r2SCAN meta-GGA run on Ta2N (tantalum heminitride) (P-31m, no. 162), W interstitial (W_i) (remark: not checked against measurements) finished: heat of solution of W from bulk tungsten = 7.93 eV